formula & case & theory & remark & apparent activation energy relative to the separated reactants [eV] & activation barrier from the adsorbed state [eV] & increase in TS energy caused by the inhibitor, relative to the uninhibited surface, each at its best site [eV] & ΔE$_{rxn}$ (separated reactants → adsorbed products) [eV] \\
\hline
non-crystalline Al$_{2}$O$_{3}$ with 7.2 surface OH groups per square nanometer & reaction O-H* + Ru(tmm)(CO)3 → O-Ru(CO)3(tmm·H)* (Ru(tmm)(CO)3 = tricarbonyl(trimethylenemethane)ruthenium) at a full inhibitor layer of acetic acid (bound by AcOH + OH* → C2H3O2* + H2O; 5.4 per nm²), less one molecule per cell,, 1.11 nm² cell & rev-vdW-DF2//r²SCAN+rVV10 & not checked against measurements; one patch of a glass that a learned potential made; the reference layer relaxed to a lower form; the slab has a lower form & 1.52 & 2.01 & 0.83 & 1.14 \\